Calculated properties

With r2SCAN meta-GGA, we obtain for intermetallic Pr5Ni6In11(010) (space group No. 65) (terminated by PrIn5 over Ni) a vacuum work function of 3.78 eV. With r2SCAN meta-GGA, we obtain for Al6Sr13Si8O(001) (space group No. 12) (terminated by Si over Sr) a vacuum work function of 3.48 eV. With r2SCAN meta-GGA, we obtain for the (101) surface plane of scandium copper oxide (Sc3CuO) (space group No. 127) (terminated by Sc over ScCuO) a vacuum work function of 3.26 eV. Calculations on the (10-12) surface plane of scandium gold germanide (ScAuGe) (space group No. 186) (terminated by half a layer of Au over Ge and 2 Sc) with r2SCAN meta-GGA yield a vacuum work function of 3.82 eV.